NbVN2 in Pmma, +1.5% biaxial strain in the (010) plane by GGA-PBE → longest N bond length in the first coordination shell 2.188 angstrom, lattice strain Δd/d0 of the (010) planes -0.838 %
Ge5SiN8 in Pm, +1% uniaxial strain along [010] by GGA-PBEsol → longest N bond length in the first coordination shell 1.873 angstrom, ⟨ε⊥⟩ -0.205 %
Ge3Si3N8 in Cc, -1.2% biaxial strain in the (001) plane by GGA-PBE → longest N bond length in the first coordination shell 1.876 angstrom, lattice strain Δd/d0 of the (001) planes 0.732 %
WMoN2 in Pmm2 by r²SCAN → longest N bond length in the first coordination shell 2.234 angstrom
GaAlNP in Pmm2, +1% uniaxial strain along [100] by GGA-PBE → longest N bond length in the first coordination shell 2.094 angstrom, ⟨ε⊥⟩ -0.281 %
GeSi2N4 in Pm, -0.8% uniaxial strain along [100] by GGA-PBEsol → longest N bond length in the first coordination shell 1.834 angstrom
Si2N2O in Cmc2_1, +2.4% uniaxial strain along [010] by GGA-PBE → longest N bond length in the first coordination shell 1.752 angstrom, ⟨ε⊥⟩ -0.437 %
NbWCN in Pmm2, -4.5% biaxial strain in the (010) plane by GGA-PBEsol → longest N bond length in the first coordination shell 2.164 angstrom, lattice strain Δd/d0 of the (010) planes 3.389 %
YSc2In2N5 in Immm by GGA-PBEsol → longest N bond length in the first coordination shell 2.342 angstrom
Zr3CN2 in Immm, +2% uniaxial strain along [001] by GGA-PBEsol → longest N bond length in the first coordination shell 2.332 angstrom, ⟨ε⊥⟩ -0.452 %
Ti4V3N7 in C2/m, +1% uniaxial strain along [100] by r²SCAN → longest N bond length in the first coordination shell 2.189 angstrom, ⟨ε⊥⟩ -0.271 %
Co3Ni3Cd2N2 in Pmmm by GGA-PBEsol → longest N bond length in the first coordination shell 1.925 angstrom
Mg2SnGeN4 in Pc, -1% biaxial strain in the (001) plane by GGA-PBEsol → longest N bond length in the first coordination shell 2.115 angstrom, lattice strain Δd/d0 of the (001) planes 0.897 %
ZrRu2Nb2N5 in Imm2, at 5 GPa by GGA-PBE → longest N bond length in the first coordination shell 2.301 angstrom, change in cell volume -1.628 %
HfZr5N6 in C2/m, +1.5% uniaxial strain along [001] by GGA-PBE → longest N bond length in the first coordination shell 2.331 angstrom, ⟨ε⊥⟩ -0.369 %
Mo3W5N8 in C2/m, +2.4% uniaxial strain along [001] by GGA-PBE → longest N bond length in the first coordination shell 2.224 angstrom, ⟨ε⊥⟩ -0.550 %